Calculated properties

Formula	Symmetry	Functional	Result
Ti2O3	C2/m	r2SCAN+U	net magnetization 0.00 μB per atom
BaB2S4	Cc	DFT-HSE06	computed minimum direct band gap 4.00 eV